Compound; Case; Method; Remark; Energy of the transition state relative to the gas-phase reactant [eV]
dissociation of adsorbed NH3 into adsorbed NH2 and H on Al/Co-terminated CoAl(110) with 3.3 preadsorbed I atoms per nm²; 0.91 nm² cell; RPBE//rev-vdW-DF2; any barrier to entering the layer is left out; 0.50
reaction Mo((CH3)3CN)2Cl2* → Mo((CH3)3CN)2Cl* + Cl* on Mo(110) precovered with 14.3 Zn per nm²; 1.75 nm² cell; r2SCAN+rVV10//rev-vdW-DF2; the same calculation in rev-vdW-DF2 missed its lab check on clean surfaces' barriers; -1.97
dissociation of adsorbed RhCl(CO)2 into adsorbed Rh(CO)2 and Cl on NH-precovered Rh(211) (7.5 NH per nm²); 1.07 nm² cell; r2SCAN+rVV10//rev-vdW-DF2; "the same calculation in rev-vdW-DF2 missed its lab check on clean surfaces' barriers; the layer rearranges into a higher form than its reference, and a lower one may exist; the slab's lower magnetic state isn't used"; -3.62
reaction HI* → H* + I* on Ru(0001) precovered with 1.9 (MeCp) per nm²; 1.59 nm² cell; rev-vdW-DF2; "this method missed its lab check on clean surfaces' barriers; any barrier to entering the layer is left out"; -0.59
reaction Ti(N(CH3)2)3(Cp)* → Ti(N(CH3)2)2(Cp)* + N(CH3)2* on Si-terminated C54-TiSi2(111) precovered with 8.8 Cl per nm²; 1.82 nm² cell; r2SCAN+rVV10//rev-vdW-DF2; "the same calculation in rev-vdW-DF2 missed its lab check on clean surfaces' barriers; the surface itself rearranges; counts from the reactant's rearranged layer; the top may be too high, as its layer is in a higher form than the reactant's; may include a further rebuilding of the surface; any barrier to entering the layer is left out"; 0.07
surface reaction HCOOH(ads) → HCOO(ads) + H(ads) on Ir(211) precovered with 1.6 ethylcyclopentadienyl groups per nm²; 1.82 nm² cell; rev-vdW-DF2; "this method missed its lab check on clean surfaces' barriers; any barrier to entering the layer is left out"; -0.98
the reaction HF* → F* + H* on Ru/Si-terminated CsCl-type RuSi(110) precovered with 14.4 F per nm²; 0.97 nm² cell; r2SCAN+rVV10//rev-vdW-DF2; "the same calculation in rev-vdW-DF2 missed its lab check on clean surfaces' barriers; the layer has a lower arrangement that the search missed; the surface itself rearranges; counts from the reactant's rearranged layer; the search may have missed a lower arrangement of the layer; may include a further rebuilding of the surface; the layer is metastable"; 1.05
the reaction Al(CH3)2Cl* → Al(CH3)Cl* + CH3* on Al-terminated RuAl(100) precovered with 13.0 F per nm²; 1.07 nm² cell; r2SCAN+rVV10//rev-vdW-DF2; "the same calculation in rev-vdW-DF2 missed its lab check on clean surfaces' barriers; the barrier may be too high, as the path starts above the reactants' lowest state; the surface itself rearranges; the layer rearranges into a higher form than its reference, and a lower one may exist; any barrier to entering the layer is left out"; -0.84